{"formula": "Fe9ZnCd2", "sg": "Cmmm", "xc": "rev-vdW-DF2", "remark": "doubtful: it includes the strain energy of another functional's geometry", "mixing energy relative to Fe₃Zn and Fe₃Cd in the P4/mmm structure [meV atom⁻¹]": 67.47}